## Si0.5Ge0.5(100) whose mixed Si-Ge dimers bear OH on Si and H on Ge, on alternating sides of the row, inhibitor layer of (dimethylamino)trimethylsilane (bound by SiMe3(NMe2) + H* → SiC3H9* + C2H7N), 1.22 nm² supercell, coverage of 0.8 molecules/nm²
r²SCAN+rVV10 results
van der Waals surface coverage: 0.24
D_max of the openings in the layer: 8.6 Å
mean thickness of the molecular layer, from the surface to each molecule's top atom: 3.7 Å

## Mo(110)-(2×1)-O (0.5 ML, threefold hollow sites), tricarbonyl(trimethylenemethane)ruthenium adsorbed on a full inhibitor layer of butanethiol (bound by BuSH → C4H9S* + ½ H2; 5.0 per nm²), less one molecule per cell,, 1.82 nm² supercell, gas pressure 10 Pa
transition-state theory on rev-vdW-DF2//r²SCAN+rVV10 results
remark: not checked against measurements; the reference layer relaxed to a lower form; with estimated vibrations
log₁₀ of the equilibrium fractional surface coverage of the undissociated molecule at 250 °C, reactions excluded: -10.8

## clean Cu(111) surface, reaction Ru(PhEt)(Et-chd) → RuC8H12* + C8H10* (Ru(PhEt)(Et-chd) = (1-ethyl-1,4-cyclohexadiene)(ethylbenzene)ruthenium), 1.48 nm² supercell
rev-vdW-DF2//r²SCAN+rVV10 results
remark: not checked against measurements; a structure isn't fully relaxed
reaction energy to the adsorbed products relative to the separated reactants (annealed surface): -1.16 eV

## clean c-TaN(100), distorted, Mo(C6H6)2 adsorbed, 1.54 nm² supercell
rev-vdW-DF2//r²SCAN+rVV10 results
remark: not checked against measurements; a lower, reacted state exists; a structure isn't fully relaxed; its electronic state is in doubt; the ideal slab's distortion is peculiar to this cell
energy of molecular adsorption, with negative values meaning bound: -0.85 eV

## clean W(110) surface, reaction [C3H5O]* + MoCl5 → Cl* + [C3H5O]MoCl4 at a full inhibitor layer of acetone (bound by acetone → C3H5O* + ½ H2; 4.7 per nm²), 1.48 nm² supercell, gas pressure 10 Pa
transition-state theory on r²SCAN+rVV10 results
remark: not checked against measurements; each molecule is taken to wait as the bound ion; from a constrained structure, not a true saddle; the adsorbed precursor is ionized, so this holds only at about one per cell; the top may be a constrained point on the way into the layer; with estimated vibrations
log10 of the net rate per site in s⁻¹ at 250 °C, for this reaction in the absence of competing ones: 0.3
log10 of the net rate per site in s⁻¹ at 400 °C, for this reaction in the absence of competing ones: 2.8
log10 of the net rate per site in s⁻¹ at 550 °C, for this reaction in the absence of competing ones: 2.9

## amorphous Si3N4 with 4.3 NH2 and 4.3 NH per nm², reaction N-H* + HfCl4 → N-HfCl3* + HCl at a full inhibitor layer of octylphosphonic acid (bound by OctPO3H2 + NH2* → PC8H18O3* + NH3; 4.3 per nm²), 1.16 nm² cell, gas at 10 Pa
transition-state theory on ωB97M-V//r²SCAN+rVV10 results
remark: not checked against measurements; from a constrained structure, not a true saddle; its edge-sharing tetrahedra may be unusually reactive; one patch of a glass that a learned potential made; the slab has a lower form; with estimated vibrations
log k (base 10, k in s⁻¹) for the surface reaction from the adsorbed state at 250 °C: -23.0

## pristine amorphous HfO2, reaction Ru(tmm)(CO)3 → RuC7H6O3* (in which its C bonds to the surface's O; Ru(tmm)(CO)3 = tricarbonyl(trimethylenemethane)ruthenium), 1.19 nm² supercell
optB88-vdW//r²SCAN+rVV10 results
remark: r2SCAN+rVV10 missed its lab check on barriers; one patch of a glass that a learned potential made
transition-state energy relative to the separated reactants: -0.81 eV

## clean Rh(111) compared with amorphous SiO2 with an OH density of 4.1 nm⁻², initial uptake of MoOCl4 with no inhibitor, precursor gas at 10 Pa
transition-state theory on rev-vdW-DF2//r²SCAN+rVV10 (no better than guessing on published processes) results
remark: this method missed its lab check on sticking probabilities; first steps on ideal surfaces, not a film's selectivity; one patch of a glass that a learned potential made; the slab has a lower form; this approach missed its lab check on selectivity; uptake on Rh(111) may be too high
log10(R_Rh(111)/R_SiO2) for uptake at 250 °C: 2.3
log10(R_Rh(111)/R_SiO2) for uptake at 400 °C: 2.9
log10(R_Rh(111)/R_SiO2) for uptake at 550 °C: 3.2

## native oxide of Co metal (wurtzite CoO(0001) model, 5.7 bridging OH groups per nm²), reaction Ru(tmm)(CO)3 → Ru(tmm)(CO)2* + CO (Ru(tmm)(CO)3 = tricarbonyl(trimethylenemethane)ruthenium) at a full inhibitor layer of butylphosphonic acid (bound by BuPO3H2 → PC4H10O3* + H*; 2.8 per nm²), less one molecule per cell,, 1.40 nm² supercell, gas pressure 10 Pa
transition-state theory on rev-vdW-DF2//r²SCAN+rVV10 results
remark: not checked against measurements; a product has no bond to the surface, and might desorb; the separated products may be too high; this method nearly closes the oxide's gap; with estimated vibrations
activation energy from the local Arrhenius slope for gaseous product desorption at 250 °C: 0.82 eV
lg(k_des/s⁻¹) for gaseous product desorption, T = 250 °C: 7.8

## model Ru native oxide: disordered RuO2 overlayer on Ru(0001), 3.8 OH per nm², reaction [C4H9S]* + Ru(EtCp)2 → EtCp* + [C4H9S]Ru(EtCp) (Ru(EtCp)2 = bis(ethylcyclopentadienyl)ruthenium) at a full inhibitor layer of butanethiol (bound by BuSH + OH* → C4H9S* + H2O; 3.8 per nm²), 1.57 nm² supercell, gas pressure 10 Pa
transition-state theory on optB88-vdW//r²SCAN+rVV10 results
remark: not checked against measurements; its electronic state is in doubt; no saddle was found; one patch of a glass that a learned potential made; the products lie above the transition state; with estimated vibrations
log10 of the reactive sticking probability at 250 °C: -31.4

## bare Ru(10-10), HfCl4 adsorbed on a full inhibitor layer of (dimethylamino)trimethylsilane (bound by SiMe3(NMe2) → SiC5H14N* + ½ H2; 2.2 per nm²), 0.92 nm² cell, gas at 10 Pa
transition-state theory on r²SCAN+rVV10 results
remark: not checked against measurements; it binds more strongly between the inhibitors; r2SCAN+rVV10's magnetism here may be an artefact; with estimated vibrations
log₁₀ of the equilibrium fractional surface coverage of the undissociated molecule at 250 °C, reactions excluded: -5.3

## Si(100)-(2×1) with one Si–OH and one Si–H per dimer and all Si–OH sites along the same edge of the row, reaction O-H* + HfCp(NMe2)3 → O-Hf(C5H5)(NMe2)2* + HNMe2 (HfCp(NMe2)3 = (cyclopentadienyl)tris(dimethylamido)hafnium), 1.18 nm² supercell, gas pressure 10 Pa
transition-state theory on r²SCAN+rVV10 results
remark: this method missed its lab check on sticking probabilities
log10 of the net rate per site in s⁻¹ at 150 °C, for this reaction in the absence of competing ones: 4.1
log10 of the net rate per site in s⁻¹ at 250 °C, for this reaction in the absence of competing ones: 4.1
log10 of the net rate per site in s⁻¹ at 350 °C, for this reaction in the absence of competing ones: 3.9
log10 of the net rate per site in s⁻¹ at 450 °C, for this reaction in the absence of competing ones: 3.4

## clean TiN (100) facet, tricarbonyl(trimethylenemethane)ruthenium adsorbed on a full inhibitor layer of 1-octanethiol (bound by OctSH → C8H17S* + ½ H2; 5.6 per nm²), less one molecule per cell,, 1.78 nm² supercell
optB88-vdW//r²SCAN+rVV10 results
remark: not checked against measurements; its electronic state is in doubt; the reference layer relaxed to a lower form
energy of molecular adsorption, with negative values meaning bound: -0.63 eV

## Mo native oxide, modeled as a-MoO3 with 4.1 OH/nm², bis(ethylcyclopentadienyl)ruthenium adsorbed on a full inhibitor layer of (dimethylamino)trimethylsilane (bound by SiMe3(NMe2) + H* → SiC3H9* + C2H7N; 2.7 per nm²), less one molecule per cell,, 1.46 nm² supercell
r²SCAN+rVV10 results
remark: one patch of a glass that a learned potential made
minimum interatomic distance between H of the adsorbed molecule and O of the substrate surface: 2.26 Å
height of the precursor Ru atom above the topmost heavy atom of the undisturbed layer: -1.2 Å
net Bader charge on the adsorbed molecule: 0.27 e

## bare TiC(100), reaction RuCp2 → Ru(C5H5)* + C5H5* (RuCp2 = bis(cyclopentadienyl)ruthenium), 1.21 nm² cell, gas at 10 Pa
transition-state theory on rev-vdW-DF2//r²SCAN+rVV10 results
remark: this method missed its lab check on sticking probabilities; a lower path may exist; a structure isn't fully relaxed; the path was followed in a higher electronic state; with estimated vibrations
log10 of the net rate per site in s⁻¹ at 150 °C, for this reaction in the absence of competing ones: -17.7
log10 of the net rate per site in s⁻¹ at 250 °C, for this reaction in the absence of competing ones: -14.3
log10 of the net rate per site in s⁻¹ at 350 °C, for this reaction in the absence of competing ones: -12.0
log10 of the net rate per site in s⁻¹ at 450 °C, for this reaction in the absence of competing ones: -10.3

## a-SiO2 slab with 4.1 surface OH per nm², reaction O-H* + MoO2Cl2 → O-MoO2Cl* + HCl at a full inhibitor layer of benzoic acid (bound by PhCOOH + OH* → C7H5O2* + H2O; 3.4 per nm²), 1.45 nm² supercell
r²SCAN+rVV10 results
remark: not checked against measurements; one patch of a glass that a learned potential made; the slab has a lower form
transition-state energy relative to the separated reactants: 1.08 eV
ΔE‡ (from the adsorbed state): 1.56 eV
energy of the adsorbed products relative to the separated reactants: 0.99 eV
ΔE_r for non-interacting reactants going to non-interacting products: 0.73 eV